{"formula": "SiSn", "sg": "Imm2", "case": "+1.2% biaxial strain in the (001) plane", "xc": "GGA-PBEsol", "lattice constant a [Å]": 4.245, "b lattice parameter [Å]": 4.298, "unit-cell edge length c [Å]": 17.80, "mass per unit volume [g/cm3]": 4.502, "average nearest-neighbor distance [Å]": 2.549, "distance from tin to the closest atom in its first coordination shell [Å]": 2.597}
{"formula": "CsPbICl₂", "sg": "P4/mmm", "xc": "r²SCAN", "lattice constant a [Å]": 5.696, "unit-cell edge length c [Å]": 6.372, "mass per unit volume [g/cm3]": 4.320, "average nearest-neighbor distance [Å]": 3.152}
{"formula": "GaAlB₂N₄", "sg": "Cm", "case": "-2.4% biaxial strain in the (001) plane", "xc": "GGA-PBEsol", "lattice constant a [Å]": 10.26, "b lattice parameter [Å]": 2.759, "unit-cell edge length c [Å]": 5.032, "mass per unit volume [g/cm3]": 4.541, "average nearest-neighbor distance [Å]": 1.650, "distance from nitrogen to the closest atom in its first coordination shell [Å]": 1.520}
{"formula": "TiMoS4", "sg": "P-6m2", "xc": "PBE+D3(BJ)", "lattice constant a [Å]": 3.219, "unit-cell edge length c [Å]": 11.86, "mass per unit volume [g/cm3]": 4.246, "average nearest-neighbor distance [Å]": 2.410}
{"formula": "Si₇C", "sg": "C2/m", "case": "+1.5% biaxial strain in the (001) plane", "xc": "r²SCAN", "lattice constant a [Å]": 24.38, "b lattice parameter [Å]": 3.701, "unit-cell edge length c [Å]": 6.322, "mass per unit volume [g/cm3]": 2.439, "average nearest-neighbor distance [Å]": 2.157, "distance from carbon to the closest atom in its first coordination shell [Å]": 1.969}
{"formula": "TiCoSi", "sg": "P6̄2m", "xc": "GGA-PBE", "lattice constant a [Å]": 6.023, "unit-cell edge length c [Å]": 3.715, "mass per unit volume [g/cm3]": 5.757, "average nearest-neighbor distance [Å]": 2.415, "distance from silicon to the closest atom in its first coordination shell [Å]": 2.329, "maximum distance from Si to its first-shell neighbors [Å]": 2.616}
{"formula": "ZrSiC2", "sg": "P63mc", "case": "-0.75% biaxial strain in the (0001) plane", "xc": "GGA-PBE", "lattice constant a [Å]": 3.289, "unit-cell edge length c [Å]": 11.35, "mass per unit volume [g/cm3]": 4.479, "average nearest-neighbor distance [Å]": 1.979, "distance from silicon to the closest atom in its first coordination shell [Å]": 1.907, "maximum distance from Si to its first-shell neighbors [Å]": 1.981}
{"formula": "MnO2", "sg": "Fd-3m", "case": "spins alternating (001) planes", "experimental value": "MnO2 (phase not stated): density = 5 g/cm³ (298 K); MnO2 (spinel (λ), Fd-3m): a = 8.029 Å", "xc": "GGA-PBEsol", "lattice constant a [Å]": 7.987, "mass per unit volume [g/cm3]": 4.533, "average nearest-neighbor distance [Å]": 1.895}
{"formula": "A15 Ti₃Ir", "case": "-2% biaxial strain in the (111) plane", "experimental value": "unstrained Ti3Ir (Cr3Si type (A15), Pm-3n): a = 5.007 Å", "xc": "r²SCAN", "lattice constant a [Å]": 4.989, "mass per unit volume [g/cm3]": 8.997, "average nearest-neighbor distance [Å]": 2.550, "distance from titanium to the closest atom in its first coordination shell [Å]": 2.499, "maximum distance from Ti to its first-shell neighbors [Å]": 3.124, "strain along the (111) plane normal [%]": 3.276}
{"formula": "Al₂B₃N₅", "sg": "R3m", "xc": "r²SCAN", "lattice constant a [Å]": 2.789, "unit-cell edge length c [Å]": 34.22, "mass per unit volume [g/cm3]": 3.380, "average nearest-neighbor distance [Å]": 1.621}
{"formula": "ZrTiO₄ (zirconium titanate)", "sg": "I4̄m2", "case": "-1% biaxial strain in the (001) plane", "experimental value": "unstrained ZrTiO4 (orthorhombic, Pbcn): density = 5.15 g/cm³ (theoretical density from unit cell)", "xc": "GGA-PBE", "lattice constant a [Å]": 3.880, "unit-cell edge length c [Å]": 10.40, "mass per unit volume [g/cm3]": 4.306, "average nearest-neighbor distance [Å]": 1.994, "distance from zirconium to the closest atom in its first coordination shell [Å]": 2.032, "maximum distance from Zr to its first-shell neighbors [Å]": 2.202}
{"formula": "stannite-type CZTSe", "case": "at 2 GPa", "experimental value": "Cu2ZnSnSe4 (stannite, I-42m) at ambient pressure: a = 5.681, c = 11.34 Å (300 K), density = 5.67 g/cm³ (298 K)", "xc": "GGA-PBEsol", "lattice constant a [Å]": 5.611, "unit-cell edge length c [Å]": 11.22, "mass per unit volume [g/cm3]": 5.894, "average nearest-neighbor distance [Å]": 2.397, "distance from zinc to the closest atom in its first coordination shell [Å]": 2.436, "maximum distance from Zn to its first-shell neighbors [Å]": 2.436}